Simulation summary

amorphous Al2O3 between TiN(001) electrodes, Al atom (bonded to 6 O at 1.84 to 2.18 Å; 4.1 Å into the amorphous Al2O3 from the electrode's outer plane) in a stack | LAK ΔSCF on r²SCAN geometries (remark: atoms' shifts narrowly missed their lab check; one small model of the interface; the stack has a lower, rebuilt form; the oxide's binding energies are probably too high) | binding energy of the aluminum 2p core level from the Fermi energy, calibrated using one experimental line 76.74 eV
metal-insulator-metal stack (amorphous HfO2, Ti3AlC(001) electrodes), Al atom (bonded to 8 Ti at 2.85 to 3.13 Å and 1 Hf at 3.30 Å; 1.7 Å from the defect's centre; in the electrode's outer plane) at an O vacancy (1.8 Å into the amorphous HfO2 from the electrode's outer plane) in a stack | LAK ΔSCF on r²SCAN geometries (remark: atoms' shifts narrowly missed their lab check; one small model of the interface; the stack's own moments are left out) | binding energy of the aluminum 2p core level from the Fermi energy, calibrated using one experimental line 72.49 eV
Pt(111)/a-Al2O3/Pt(111), Al atom (bonded to 3 O at 1.75 to 1.80 Å and 2 Pt at 2.55 to 2.73 Å; 2.2 Å into the amorphous Al2O3 from the electrode's outer plane) in a stack | PBEsol ΔSCF on r²SCAN geometries (remark: atoms' shifts narrowly missed their lab check; one small model of the interface; the oxide's binding energies are probably too high) | binding energy of the aluminum 2p core level from the Fermi energy, calibrated using one experimental line 73.40 eV
amorphous Al2O3 between W(110) electrodes with 6.2 more O per nm², Al atom (bonded to 5 O at 1.82 to 2.02 Å; 4.6 Å into the amorphous Al2O3 from the electrode's outer plane) in a stack | LAK ΔSCF on r²SCAN geometries (remark: atoms' shifts narrowly missed their lab check; one small model of the interface; the stack has a lower, rebuilt form; the oxide's binding energies are probably too high) | binding energy of the aluminum 2p core level from the Fermi energy, calibrated using one experimental line 76.12 eV
monoclinic HfO2(010) between TiN(001) electrodes with 3.7 more O per nm², added Al atom (bonded to 5 O at 1.84 to 1.98 Å; 2.4 Å into the monoclinic HfO2(010) from the electrode's outer plane) at Al on N's site (2.4 Å into the monoclinic HfO2(010) from the electrode's outer plane) in a stack | PBEsol ΔSCF on r²SCAN geometries (remark: atoms' shifts narrowly missed their lab check; one small model of the interface; includes a wider rearrangement of the stack; atoms move off their sites; the oxide's binding energies are probably too high) | binding energy of the aluminum 2p core level from the Fermi energy, calibrated using one experimental line 75.13 eV